YScInN3 (Cm), +4.5% shear strain between [001] and [010] / PBEsol0 / calculated lowest direct bandgap: 2.925 eV
PX-phase O3PbTi, uniaxial [110] strain of +2% / PBEsol / calculated lowest direct bandgap: 2.369 eV
Nb2O5 (Pmmn) / optB88-vdW / calculated lowest direct bandgap: 2.826 eV [lab value: Nb2O5 (orthorhombic, Pbam): band gap 3.5 eV]
Ga3InS2Se2 (P3m1), ε_biax = +2.4% in the (10-10) plane / HSE06@PBE / calculated lowest direct bandgap: 1.446 eV
CdMgS4Zn2 (P3m1), -3% [0001] uniaxial strain, lateral dimensions fixed / PBE0@PBE / calculated lowest direct bandgap: 3.452 eV
O4SiZr (P21) / revPBE / calculated lowest direct bandgap: 2.259 eV
PbSi5Ge6 (C2) / GFN1-xTB (tight binding) / calculated lowest direct bandgap: 0.517 eV
hexagonal O3W (P6/mmm) / HSE06@PBE / calculated lowest direct bandgap: 2.965 eV [lab value: O3W (P21/c): smallest direct gap 3.5 eV (direct optical gap, photoelectrochemical)]
Ge9Si7 (Pm), ε_biax = +1.2% in the (100) plane / LDA (remark: doubtful: the gap is so narrow that the bands may be crossed or inverted) / calculated lowest direct bandgap: 0.135 eV
alpha-Ga2O3 (R-3c) / HSE06@PBE / calculated lowest direct bandgap: 4.139 eV [lab value: smallest direct gap 5.3 eV (α (corundum))]
HfO4Sn (P-4m2) / PBEsol+U / calculated lowest direct bandgap: 1.695 eV
GeSi7C8 (P3m1) / HSE06@PBE / calculated lowest direct bandgap: 4.302 eV